Simulation summary

silver zinc indium telluride (AgZnInTe3) [No. 122] / G₀W₀@r2SCAN (with r2SCAN's spin-orbit coupling added) / calculated lowest direct energy gap at the G0W0 level including spin–orbit interaction 1.07 eV / calculated energy of the minimum direct gap above E_g in G₀W₀ with SO coupling 0.00 eV
CaSc2O4 [Pnma] / G₀W₀@r2SCAN / calculated lowest direct energy gap at the G0W0 level including spin–orbit interaction 6.10 eV / calculated energy of the minimum direct gap above E_g in G₀W₀ with SO coupling 0.00 eV
beta-GeO8P2Sr / G₀W₀@r2SCAN (with r2SCAN's spin-orbit coupling added) / calculated lowest direct energy gap at the G0W0 level including spin–orbit interaction 8.18 eV / calculated energy of the minimum direct gap above E_g in G₀W₀ with SO coupling 0.20 eV
ordered SrSe0.75S0.25 [No. 166] / G₀W₀@r2SCAN (with r2SCAN's spin-orbit coupling added) / calculated lowest direct energy gap at the G0W0 level including spin–orbit interaction 4.52 eV / calculated energy of the minimum direct gap above E_g in G₀W₀ with SO coupling 0.61 eV
Mg4Te3Se [P-4m2] / G₀W₀@r2SCAN (with r2SCAN's spin-orbit coupling added) / calculated lowest direct energy gap at the G0W0 level including spin–orbit interaction 3.69 eV / calculated energy of the minimum direct gap above E_g in G₀W₀ with SO coupling 0.00 eV
mercury cadmium selenide (HgCd2Se3) [No. 9] / G₀W₀@r2SCAN (with r2SCAN's spin-orbit coupling added) / calculated lowest direct energy gap at the G0W0 level including spin–orbit interaction 0.78 eV / calculated energy of the minimum direct gap above E_g in G₀W₀ with SO coupling 0.00 eV
BeBiPSi [No. 9] / G₀W₀@r2SCAN (with r2SCAN's spin-orbit coupling added) / calculated lowest direct energy gap at the G0W0 level including spin–orbit interaction 0.93 eV / calculated energy of the minimum direct gap above E_g in G₀W₀ with SO coupling 0.06 eV
RbNaO [P4/nmm] / G₀W₀@r2SCAN (with r2SCAN's spin-orbit coupling added) / calculated lowest direct energy gap at the G0W0 level including spin–orbit interaction 4.57 eV / calculated energy of the minimum direct gap above E_g in G₀W₀ with SO coupling 0.13 eV
ordered Ta0.5Nb0.5O2 [No. 4] / G₀W₀@r2SCAN (with r2SCAN's spin-orbit coupling added) / calculated lowest direct energy gap at the G0W0 level including spin–orbit interaction 1.26 eV / calculated energy of the minimum direct gap above E_g in G₀W₀ with SO coupling 0.34 eV
ordered Cd0.75Zn0.25O [No. 31] / G₀W₀@r2SCAN (with r2SCAN's spin-orbit coupling added) / calculated lowest direct energy gap at the G0W0 level including spin–orbit interaction 0.99 eV / calculated energy of the minimum direct gap above E_g in G₀W₀ with SO coupling 0.00 eV
lithium lanthanum arsenide (Li3LaAs2) [No. 164] / G₀W₀@r2SCAN (with r2SCAN's spin-orbit coupling added) / calculated lowest direct energy gap at the G0W0 level including spin–orbit interaction 1.43 eV / calculated energy of the minimum direct gap above E_g in G₀W₀ with SO coupling 0.61 eV
rutile germanium(IV) oxide [No. 136] / G₀W₀@r2SCAN (with r2SCAN's spin-orbit coupling added) / calculated lowest direct energy gap at the G0W0 level including spin–orbit interaction 4.50 eV / calculated energy of the minimum direct gap above E_g in G₀W₀ with SO coupling 0.00 eV
cubic PbHfO3 [Pm-3m] / G₀W₀@r2SCAN (with r2SCAN's spin-orbit coupling added) / calculated lowest direct energy gap at the G0W0 level including spin–orbit interaction 3.32 eV / calculated energy of the minimum direct gap above E_g in G₀W₀ with SO coupling 0.00 eV
magnesium zirconium trioxide (MgZrO3) [No. 161] / G₀W₀@r2SCAN (with r2SCAN's spin-orbit coupling added) / calculated lowest direct energy gap at the G0W0 level including spin–orbit interaction 7.20 eV / calculated energy of the minimum direct gap above E_g in G₀W₀ with SO coupling 0.00 eV
indium orthovanadate-I / G₀W₀@r2SCAN (with r2SCAN's spin-orbit coupling added) / calculated lowest direct energy gap at the G0W0 level including spin–orbit interaction 5.51 eV / calculated energy of the minimum direct gap above E_g in G₀W₀ with SO coupling 0.09 eV
lutetium zirconium oxide (Lu2Zr2O7) [No. 12] / G₀W₀@r2SCAN (with r2SCAN's spin-orbit coupling added) / calculated lowest direct energy gap at the G0W0 level including spin–orbit interaction 6.40 eV / calculated energy of the minimum direct gap above E_g in G₀W₀ with SO coupling 0.26 eV
silver zinc gallium selenide (AgZn2GaSe4) [No. 121] / G₀W₀@r2SCAN (with r2SCAN's spin-orbit coupling added) / calculated lowest direct energy gap at the G0W0 level including spin–orbit interaction 1.91 eV / calculated energy of the minimum direct gap above E_g in G₀W₀ with SO coupling 0.00 eV
geikielite (MgTiO3) [R-3] / G₀W₀@r2SCAN / calculated lowest direct energy gap at the G0W0 level including spin–orbit interaction 5.93 eV / calculated energy of the minimum direct gap above E_g in G₀W₀ with SO coupling 0.02 eV
ordered Mg0.6Hg0.4Se [No. 119] / G₀W₀@r2SCAN (with r2SCAN's spin-orbit coupling added) / calculated lowest direct energy gap at the G0W0 level including spin–orbit interaction 1.64 eV / calculated energy of the minimum direct gap above E_g in G₀W₀ with SO coupling 0.00 eV
calcium magnesium phosphide (CaMg2P2) [No. 164] / G₀W₀@r2SCAN / calculated lowest direct energy gap at the G0W0 level including spin–orbit interaction 3.65 eV / calculated energy of the minimum direct gap above E_g in G₀W₀ with SO coupling 1.03 eV
wurtzite-derived magnesium germanium nitride / G₀W₀@r2SCAN (with r2SCAN's spin-orbit coupling added) / calculated lowest direct energy gap at the G0W0 level including spin–orbit interaction 4.63 eV / calculated energy of the minimum direct gap above E_g in G₀W₀ with SO coupling 0.00 eV
skutterudite Ir2S3Sn3 / G₀W₀@r2SCAN (with r2SCAN's spin-orbit coupling added) / calculated lowest direct energy gap at the G0W0 level including spin–orbit interaction 1.41 eV / calculated energy of the minimum direct gap above E_g in G₀W₀ with SO coupling 0.09 eV
thallium lead zirconium selenide (Tl2PbZrSe4) [No. 15] / G₀W₀@r2SCAN (with r2SCAN's spin-orbit coupling added) / calculated lowest direct energy gap at the G0W0 level including spin–orbit interaction 1.84 eV / calculated energy of the minimum direct gap above E_g in G₀W₀ with SO coupling 0.76 eV
strontium bismuth oxide (SrBi2O6) [No. 162] / G₀W₀@r2SCAN (with r2SCAN's spin-orbit coupling added) / calculated lowest direct energy gap at the G0W0 level including spin–orbit interaction 3.53 eV / calculated energy of the minimum direct gap above E_g in G₀W₀ with SO coupling 0.18 eV
2H-MoTe2 [P63/mmc] / G₀W₀@r2SCAN (with r2SCAN's spin-orbit coupling added) / calculated lowest direct energy gap at the G0W0 level including spin–orbit interaction 1.21 eV / calculated energy of the minimum direct gap above E_g in G₀W₀ with SO coupling 0.16 eV
Sr3Ga3TaSi2O14 [P321] / G₀W₀@r2SCAN (with r2SCAN's spin-orbit coupling added) / calculated lowest direct energy gap at the G0W0 level including spin–orbit interaction 6.74 eV / calculated energy of the minimum direct gap above E_g in G₀W₀ with SO coupling 0.06 eV
Pb2MoO5 [C2/m] / G₀W₀@r2SCAN (with r2SCAN's spin-orbit coupling added) / calculated lowest direct energy gap at the G0W0 level including spin–orbit interaction 4.72 eV / calculated energy of the minimum direct gap above E_g in G₀W₀ with SO coupling 0.20 eV
barium indium telluride (BaIn4Te7) [No. 7] / G₀W₀@r2SCAN (with r2SCAN's spin-orbit coupling added) / calculated lowest direct energy gap at the G0W0 level including spin–orbit interaction 1.93 eV / calculated energy of the minimum direct gap above E_g in G₀W₀ with SO coupling 0.00 eV
InSiTe [No. 166] / G₀W₀@r2SCAN (with r2SCAN's spin-orbit coupling added) / calculated lowest direct energy gap at the G0W0 level including spin–orbit interaction 1.12 eV / calculated energy of the minimum direct gap above E_g in G₀W₀ with SO coupling 0.00 eV
ordered Mg0.5Zn0.5S [No. 115] / G₀W₀@r2SCAN (with r2SCAN's spin-orbit coupling added) / calculated lowest direct energy gap at the G0W0 level including spin–orbit interaction 4.46 eV / calculated energy of the minimum direct gap above E_g in G₀W₀ with SO coupling 0.00 eV
orthorhombic distrontium germanide / G₀W₀@r2SCAN (with r2SCAN's spin-orbit coupling added) / calculated lowest direct energy gap at the G0W0 level including spin–orbit interaction 0.95 eV / calculated energy of the minimum direct gap above E_g in G₀W₀ with SO coupling 0.00 eV
lithium zinc gallium selenide (LiZn2GaSe4) [No. 121] / G₀W₀@r2SCAN (with r2SCAN's spin-orbit coupling added) / calculated lowest direct energy gap at the G0W0 level including spin–orbit interaction 3.08 eV / calculated energy of the minimum direct gap above E_g in G₀W₀ with SO coupling 0.00 eV